DFT results

Crystal, Symmetry, Method, "Bandgap difference (lowest direct − fundamental, DD-r2SCANH) [eV]"
lithium metaborate (LiBO2), "I-42d, tetragonal", DD-r2SCANH, 0.05
Mg2NbN3, Cmcm, DD-r2SCANH with spin-orbit coupling, 0.11